{"compound": "CaCdCl4", "space_group": "P2/m", "method": "PBE+D3(BJ)", "ΔHf [eV atom⁻¹]": -1.87}
{"compound": "EuGe2", "space_group": "P6/mmm", "system": "+3% biaxial strain in the (0001) plane", "method": "PBEsol", "remark": "doubtful", "average DOS within approximately ±0.2 eV of the Fermi level [states/eV per atom]": 0.773, "DOS spin polarization near EF [%]": 50.49}
{"compound": "phase III disodium sulfate", "method": "r2SCAN", "softest optical mode frequency at q = 0 (negative if unstable) [1/cm]": 23.96}
{"compound": "ordered Ba0.5Sr0.5ZrO3", "space_group": "Pmm2", "system": "+0.75% biaxial strain in the (001) plane", "method": "LAK", "remark": "doubtful", "orientationally averaged effective hole mass (harmonic average) [m0]": 1.338}
{"compound": "ZrSnN2Cl2", "system": "sheet, -2% biaxial strain in its plane", "method": "CHGNet 0.3.0 (machine-learned potential)", "E_strain [meV/atom]": 7.328, "mean in-plane 2D stress (positive = tensile) [N/m]": -3.345}
{"compound": "KAgPdBr4", "space_group": "Pmmm", "method": "PBE", "volumetric mass density [g/cm³]": 4.334, "⟨dNN⟩ [Å]": 2.702, "lattice constant a [Å]": 4.034, "lattice parameter b [Å]": 7.192, "length of lattice vector c [Å]": 7.567, "average nearest-neighbor distance at the 8-coordinate Ag site [Å]": 3.192}
{"compound": "B32 LiZn", "method": "r2SCAN", "average DOS within approximately ±0.2 eV of the Fermi level [states/eV per atom]": 0.293, "⟨vF⟩ [10⁵ m/s]": 10.61}
{"compound": "AlBP2", "space_group": "P3m1", "system": "+2% biaxial strain in the (0001) plane", "method": "PET-OMat-S (machine-learned potential)", "atomic volume [Å³ per atom]": 16.6}